Simulation summary

K2SeI6 (I4/m, tetragonal) / r2SCAN+rVV10 / shear modulus: 6 GPa / Young's modulus: 17 GPa
Co6PdPt (P-6m2, hexagonal) / DFT-r2SCAN / shear modulus: 89 GPa / Young's modulus: 235 GPa
Pd6CuCd5 (Immm, orthorhombic) / DFT-r2SCAN / shear modulus: 44 GPa / Young's modulus: 120 GPa
Fe3CoAl4 (P1) / DFT-r2SCAN / shear modulus: 55 GPa / Young's modulus: 146 GPa
Fe2Ru3Ge (R-3m, rhombohedral) / DFT-r2SCAN / shear modulus: 37 GPa / Young's modulus: 105 GPa
DyMnSi (P4/nmm, tetragonal) / DFT-r2SCAN / shear modulus: 65 GPa / Young's modulus: 157 GPa
Cr3Pt4Ga (P4/mmm, tetragonal) / DFT-r2SCAN / shear modulus: 95 GPa / Young's modulus: 244 GPa
Fe4In4Th8As3PO20 (P4mm, tetragonal) / DFT-r2SCAN / shear modulus: 49 GPa / Young's modulus: 132 GPa
Sb2B4O5F8 (P1, triclinic) / r2SCAN+rVV10 / shear modulus: 13 GPa / Young's modulus: 33 GPa
NaCaGd2Y3O5Br2Cl4 (Cm, monoclinic) / DFT-r2SCAN / shear modulus: 12 GPa / Young's modulus: 32 GPa
MnIrAl (P4/mmm) / DFT-r2SCAN / shear modulus: 94 GPa / Young's modulus: 236 GPa
MnHfN2 (P3m1, trigonal) / r2SCAN+U / shear modulus: 75 GPa / Young's modulus: 199 GPa